DFT results

We ran rev-vdW-DF2 on a single Zn adatom on Si(111), with one F on each top Si atom (remark: the same calculation in r2SCAN+rVV10 missed its lab check on barriers; an idealized termination) and found that its minimum activation energy for surface diffusion by hopping is 0.010 eV.